Calculated properties

When Pb₄SbBr₅ (No. 12) (fixed Ba₄SbBr₅ cell) is calculated with GGA-PBEsol, the conduction-band effective mass is 0.37 m0.
We ran GGA-PBE on Tb₃Co₂Ga₅Si₄ (No. 71) and found that its E_form is -0.5 eV atom⁻¹.